| crystal | symmetry | system | theory | remark | result | expt. |
|---|---|---|---|---|---|---|
| NiCu<sub>3</sub> | I4/mmm, no. 139 | - | DFT (r2SCAN) | - | resistivity from phonons at 300 K (in the basal plane) 2.509 μΩ cm; resistivity from phonons at 300 K (along c) 2.050 μΩ cm; electron-phonon coupling constant λ 0.083; electrons' mean free path at 300 K 36.67 nm | Cu0.75Ni0.25 (alloy, Fm-3m): resistivity = 30.6 μΩ cm (polycrystal, 293 K, annealed, nominal composition) |
| AlSiS | R-3m, no. 166 | (0001)-plane biaxial strain: +1.5%, cell clamped out of plane | r²SCAN+D3(BJ) | - | mean distance to the nearest neighbour 2.340 Å; shortest distance from Al to its first shell of neighbours 2.353 Å; longest distance from Al to its first shell of neighbours 2.423 Å | - |
| CsInC2S6 | R-3 | - | DFT (PBEsol) | - | formation energy -0.18 eV per atom | - |
| ordered Rb1.5K0.5Se | P-4m2, No. 115 | - | PET-OMat-S (machine-learned potential) | - | elastic constant C44 5.90 GPa; Poisson's ratio (Hill average) 0.300; longitudinal speed of sound in a polycrystal 2.835 km/s; transverse speed of sound in a polycrystal 1.516 km/s; elastic Debye temperature 143.6 K | - |
| Al<sub>4</sub>GaInPd<sub>4</sub> | C2/m, no. 12 | at 3 GPa | MACE-MPA-0 (machine-learned potential) | - | lowest optical phonon at the zone centre (negative if imaginary) 46.54 cm⁻¹ | - |
| HgCaF<sub>4</sub> | P4/nmm, no. 129 | (2,2) superlattice | hybrid DFT (HSE06) | - | calculated band gap 3.79 eV | - |
| RhPd<sub>2</sub>Ni<sub>3</sub>Ca<sub>6</sub> | Immm, no. 71 | - | DFT-LDA | - | density of states within about 0.4 eV of the Fermi level 0.476 states/eV per atom; energy of mixing from Ca2NiPd and Ca2NiRh in the Fm-3m structure 3.557 meV/atom | - |
| MgCd<sub>2</sub>Se<sub>2</sub>Te | Immm, no. 71 | lattice parameters set to Pb<sub>2</sub>MgSe<sub>2</sub>Te values | DFT (PBEsol) | - | density of states within about 0.2 eV of the Fermi level 0.165 states/eV per atom | - |
| AgW<sub>7</sub> | C2/m, no. 12 | - | DFT (PBEsol) | - | elastic Debye temperature 337.8 K | - |
| chalcopyrite copper gallium diselenide | - | - | DFT (PBEsol) | doubtful: the gap is so narrow that the bands may be crossed or inverted | calculated band gap 0.14 eV | band gap = 1.6 eV |
| Al<sub>3</sub>GaPAs<sub>3</sub> | P3m1, no. 156 | - | hybrid DFT (HSE06) | - | calculated smallest direct gap 2.169 eV | - |
| GaAgMgTe<sub>3</sub> | Cm, no. 8 | - | DFT (PBEsol) | - | bulk modulus 43 GPa | - |
| CsLuO2 | P63/mmc | - | DFT (r2SCAN) | - | density 7.995 g/cm³; mean distance to the nearest neighbour 2.474 Å; lattice constant a 3.462 Å; lattice constant c 13.60 Å; mean distance from the Cs site to its 6 nearest neighbours 3.045 Å | CsLuO2 (phase not stated): density = 7.8 g/cm³ |
| GaLuRb<sub>2</sub>BrCl<sub>5</sub> | P1, no. 1 | - | DFT (PBEsol) | - | density 3.594 g/cm³; mean distance to the nearest neighbour 2.754 Å; lattice constant a 7.377 Å; lattice constant b 7.453 Å; lattice constant c 7.685 Å; mean distance from Br to its 2 nearest neighbours 2.867 Å | - |
| MoTa | Imma, no. 74 | - | DFT (r2SCAN) | - | lowest optical phonon at the zone centre (negative if imaginary) 146.0 cm⁻¹; electron-phonon coupling constant λ 0.286; electrons' mean free path at 300 K 14.15 nm | - |
| WVHf<sub>2</sub> | Fm-3m, no. 225 | - | optPBE-vdW | - | magnetic moment 0.68 μB per atom | - |
| ruthenium tetraphosphide | C222<sub>1</sub>, no. 20 | - | DFT (r2SCAN) | without LO-TO splitting | highest zone-center phonon 527 cm⁻¹ | - |
| CdZnGe2Bi4 | I-4 | -4.5% biaxial strain in the (001) plane, other dimensions held | hybrid DFT (HSE06) | - | calculated band gap 0.00 eV | - |
| Pt<sub>2</sub>NbAl | P4/mmm, no. 123 | - | LAK | - | density of states within about 0.2 eV of the Fermi level 0.616 states/eV per atom; mean Fermi velocity 4.342 10⁵ m/s | - |
| Sn<sub>4</sub>SiGe<sub>3</sub>Se<sub>12</sub> | P1, no. 1 | - | evGW0@PBEsol | - | calculated band gap 1.69 eV | - |
| C4S6 | P21/c | - | SevenNet-0+D3(BJ) (machine-learned potential) | - | formation energy 0.17 eV per atom | - |
| PtSn<sub>2</sub>SSe<sub>5</sub> | P3m1, no. 156 | at 4 GPa | rev-vdW-DF2 | - | lowest optical phonon at the zone centre (negative if imaginary) 33.16 cm⁻¹ | - |
| Ba<sub>3</sub>Ca | Fm-3m, no. 225 | - | PET-OMAD-S (machine-learned potential) | - | volume 52.9 Å³ per atom | - |
| Cd<sub>2</sub>Ge<sub>2</sub>AsP<sub>3</sub> | C2, no. 5 | +1% strain applied along the [100] axis | vdW-DF-cx | - | energy relative to the unstrained cell 0.521 meV/atom; uniaxial stress, positive in tension 0.714 GPa | - |
| cubic titanium trialuminide | - | +1% strain applied along the [110] axis | HSE12s | - | calculated band gap 0.00 eV | unstrained TiAl3 (phase not stated): band gap = 0 eV (metallic, no gap) |
| Al<sub>4</sub>CdMgO<sub>8</sub> | F-43m, no. 216 | - | hybrid DFT (HSE06) | - | calculated smallest direct gap 5.406 eV | - |
| MgIn2GeN4 | I-42m | - | DFT (PBEsol) | - | elastic constant C13 122.5 GPa; elastic constant C33 175.7 GPa; elastic constant C44 100.4 GPa; Poisson's ratio (Hill average) 0.302; longitudinal speed of sound in a polycrystal 6.273 km/s; transverse speed of sound in a polycrystal 3.338 km/s | - |
| Ni2InSb | P-6m2 | - | DFT (PBEsol) | - | bulk modulus 125 GPa | - |
| In3AlAs4 | P3m1 | - | DFT (PBEsol) | - | volume 26.8 Å³ per atom | - |
| Na3H2At | I4/mmm | - | DFT (r2SCAN) | - | static dielectric constant 10.2 | - |
| TaNbTi2C2 | P3m1 | on the lattice of TaNbMo2C2 | DFT (r2SCAN) | - | density of states within about 0.2 eV of the Fermi level 0.888 states/eV per atom; Drude plasma energy (mean over directions) 4.346 eV; Drude plasma energy (in the basal plane) 4.303 eV; Drude plasma energy (along c) 4.430 eV; resistivity times mean free path, ρλ (mean over directions) 8.547 10⁻¹⁶ Ω m²; resistivity times mean free path, ρλ (in the basal plane) 8.696 10⁻¹⁶ Ω m² | - |
| Bi<sub>2</sub>Cu<sub>2</sub>LaBa | P-3m1, no. 164 | - | SevenNet-0 (machine-learned potential) | - | lowest optical phonon at the zone centre (negative if imaginary) 35.92 cm⁻¹ | - |